Calculated properties

compound & symmetry & functional & magnetic moment [μB per atom] \\
\hline
K3Be4P5O18 & C2 & r²SCAN+rVV10 & 0.0 \\
Ir2MgSi & Fm-3m & PBEsol & 0.0 \\